Computed values

Task: estimate the DFT (PBE) result for WTiO4 (Cmmm, orthorhombic).
Answer: distance from W to its farthest first-shell neighbor 2.035 Å

Task: estimate the DFT (PBEsol) result for ordered TaW0.5Mo0.5Al6 (Pmmm, orthorhombic).
Answer: distance from W to its farthest first-shell neighbor 2.812 Å

Q: What does r2SCAN meta-GGA give for HfWMo2N4 (C2/m, monoclinic) (+1% (001) biaxial strain)?
A: The distance from W to its farthest first-shell neighbor is 2.228 Å and the perpendicular strain ε⊥ along the (001) normal is -0.614 %.

Task: estimate the rev-vdW-DF2 result for ordered W0.25Mo0.75Te2 (Imm2, orthorhombic) (uniaxially strained by +1% along [100]).
Answer: distance from W to its farthest first-shell neighbor 2.741 Å and mean ε_trans -0.215 %

Q: What does DFT (PBEsol) give for V2W2CN3 (Pmm2, orthorhombic) (+1% (001) biaxial strain)?
A: The distance from W to its farthest first-shell neighbor is 2.167 Å and the perpendicular strain ε⊥ along the (001) normal is -0.552 %.

Q: What does r2SCAN meta-GGA give for WTi3Si4 (Pmm2, orthorhombic)?
A: The distance from W to its farthest first-shell neighbor is 3.003 Å.

Task: estimate the r2SCAN+D3(BJ) result for WTe2 (Pmn21).
Answer: distance from W to its farthest first-shell neighbor 2.844 Å

Task: estimate the DFT (PBEsol) result for Ti2W5 (Fmmm, orthorhombic).
Answer: distance from W to its farthest first-shell neighbor 2.740 Å

Task: estimate the r2SCAN meta-GGA result for W5Mo2 (Fmmm) (+1.2% uniaxial strain along [010]).
Answer: distance from W to its farthest first-shell neighbor 2.760 Å and mean ε_trans -0.340 %

Task: estimate the PBE+D3(BJ) result for NbW2MoS8 (Imm2, orthorhombic) (uniaxially strained by -4.5% along [001]).
Answer: distance from W to its farthest first-shell neighbor 2.415 Å and mean ε_trans 0.862 %

Task: estimate the DFT (PBE) result for NbWO4 (Cmmm) (at 2 GPa).
Answer: distance from W to its farthest first-shell neighbor 2.045 Å and relative volume variation -0.764 %

Task: estimate the DFT (PBEsol) result for ordered W0.5Mo0.5 (Cmmm, orthorhombic) (+2% (100) biaxial strain).
Answer: distance from W to its farthest first-shell neighbor 2.750 Å and perpendicular strain ε⊥ along the (100) normal -1.298 %

Q: What does DFT (PBEsol) give for monoclinic tungsten diphosphide (-0.5% (010) biaxial strain)?
A: The distance from W to its farthest first-shell neighbor is 3.161 Å and the perpendicular strain ε⊥ along the (010) normal is 0.312 %.

Task: estimate the r2SCAN meta-GGA result for WGeSi (Cm, monoclinic) (uniaxially strained by +2% along [010]).
Answer: distance from W to its farthest first-shell neighbor 2.711 Å and mean ε_trans -0.263 %

Task: estimate the r2SCAN meta-GGA result for ordered W0.25Mo0.75 (P2/m, monoclinic) (uniaxially strained by +1.2% along [001]).
Answer: distance from W to its farthest first-shell neighbor 2.760 Å and mean ε_trans -0.342 %

Q: What does PBE+D3(BJ) give for TaW2MoS8 (Pmm2, orthorhombic)?
A: The distance from W to its farthest first-shell neighbor is 2.413 Å.